Calculated properties

Crystal & Symmetry & Case & Method & Remark & Result & measured \\
\hline
HfTiPt2W2 & Imm2, No. 44 & keeping the HfTiNi2W2 lattice & TASK & - & calculated band gap 0.00 eV & - \\
Cs5AgCl4 & I4/mmm & - & PBEsol+D3(BJ) & - & hole mass (harmonic mean over directions) 0.393 m_e & - \\
CrRh2Sn & I4/mmm, No. 139 & - & HSE06 & - & calculated band gap 0.00 eV & - \\
PbSn2Te3 & P-3m1 & - & PET-OMAD-S (machine-learned potential) & - & volume 31.8 Å³ per atom & - \\
SnGe & C2/m, No. 12 & - & WC & - & density of states within about 0.2 eV of the Fermi level 0.438 states/eV per atom; mean Fermi velocity 9.858 10⁵ m/s & - \\
Rb2MgH4 & I4/mmm, No. 139 & keeping the Cs2MgH4 lattice & DD-RSH-CAM & - & calculated smallest direct gap 5.872 eV & - \\
PdRh2Zn & I-4m2, No. 119 & - & PBEsol & - & lowest optical phonon at the zone centre (negative if imaginary) 147.1 cm⁻¹; resistivity from phonons at 300 K (in the basal plane) 24.21 μΩ cm; resistivity from phonons at 300 K (along c) 65.03 μΩ cm; electron-phonon coupling constant λ 0.334; electrons' mean free path at 300 K 5.482 nm & - \\
Ta2Mo3Ni & R-3m, No. 166 & - & rSCAN & - & density of states within about 0.2 eV of the Fermi level 1.198 states/eV per atom & - \\
KIn4I5 & I4/m, No. 87 & - & r²SCAN & - & density 4.376 g/cm³; mean distance to the nearest neighbour 3.484 Å; lattice constant a 11.08 Å; lattice constant c 7.005 Å; mean distance from the K site to its 6 nearest neighbours 3.511 Å & - \\
CsRbLi2Te2 & P4mm, No. 99 & - & r²SCAN & - & lowest optical phonon at the zone centre (negative if imaginary) 52.12 cm⁻¹; mean electronic relative permittivity 4.164; long-wavelength refractive index (mean over directions) 2.041; birefringence (extraordinary less ordinary index) -0.081 & - \\
ZrV2S4Se2 & P-3m1 & - & r2SCAN+rVV10 & - & volume 20.5 Å³ per atom & - \\
In4GaP2Sb3 & R3m, No. 160 & +2% equibiaxial strain in (0001) & SevenNet-l3i5+D3(BJ) (machine-learned potential) & - & energy relative to the unstrained cell 5.874 meV/atom; mean in-plane stress, positive in tension 1.542 GPa & - \\
BaMgB2O5 & C2, No. 5 & +1% biaxial strain in (100), no Poisson relaxation & PBEsol+D3(BJ) & - & calculated smallest direct gap 4.563 eV & - \\
LiKSO4 & I-4, No. 82 & - & HSE06 & doubtful & hole mass (harmonic mean over directions) 6.510 m_e & - \\
Ca4HfGe3O12 & P-1, No. 2 & - & LDA & doubtful: it includes the strain energy of another functional's geometry & formation energy -2.98 eV per atom & - \\
Ca4BiTe2Br & I4/mmm, No. 139 & - & r2SCAN+D4 & - & static dielectric constant 13.0 & - \\
Rb2CdF4 & I4/mmm, No. 139 & - & MACE-MPA-0 (machine-learned potential) & without LO-TO splitting & highest zone-center phonon 380 cm⁻¹ & - \\
K2Ti2O5 & C2/m, No. 12 & - & HSE06 & - & calculated smallest direct gap 5.064 eV & - \\
LuRu2 & Fd-3m, No. 227 & - & rMS-RPBEl & - & density of states within about 0.2 eV of the Fermi level 1.114 states/eV per atom & - \\
BiNbO4 & C2/c, No. 15 & - & PBEsol & - & hole mass (harmonic mean over directions) 0.690 m_e; shear modulus (Hill average) 55.83 GPa; Young's modulus (Hill average) 148.4 GPa; Poisson's ratio (Hill average) 0.329; longitudinal speed of sound in a polycrystal 5.307 km/s & - \\
LiAgGa2Te4 & I-4 & - & PBE0 & - & calculated band gap 2.49 eV & - \\
ReAlGe & P4/nmm & - & LDA & - & calculated smallest direct gap 0.855 eV & - \\
Rb2Li2SiO4 & C2/m, No. 12 & - & r²SCAN & without LO-TO splitting & highest zone-center phonon 785 cm⁻¹ & - \\
MgCdSe2 & Pmn2_1, No. 31 & - & HSE06 & - & volume 25.6 Å³ per atom & - \\
NaMgCuF6 & P312, No. 149 & - & SCAN & - & formation energy -2.76 eV per atom & - \\
IrRhPt10 & I4/mmm, No. 139 & pressure: 4.5 GPa & SevenNet-0 (machine-learned potential) & without LO-TO splitting & highest zone-center phonon 174 cm⁻¹ & - \\
Ti3Mo3Ge2Si & P-62m, No. 189 & [0001] axis strained uniaxially by -1% & r²SCAN & - & lowest optical phonon at the zone centre (negative if imaginary) 128.0 cm⁻¹ & - \\
HfTi3C4 & Cmmm, No. 65 & - & r²SCAN & - & density of states within about 0.2 eV of the Fermi level 0.129 states/eV per atom & - \\
BeCu2GeSe3S & Cm, No. 8 & - & PET-OMAD-S (machine-learned potential) & - & volume 19.1 Å³ per atom & - \\
Sc3Ir2Ag & P4/mmm, No. 123 & - & RPA@r2SCAN & - & formation energy -0.82 eV per atom & - \\
AuCu4Ag & F-43m, No. 216 & - & TM & - & volume 13.2 Å³ per atom & - \\
SiP & R3m, No. 160 & - & rev-vdW-DF2 & - & formation energy -0.14 eV per atom & SiP (Cmc21): formation enthalpy = -62 kJ/mol (298 K, relative to white phosphorus) \\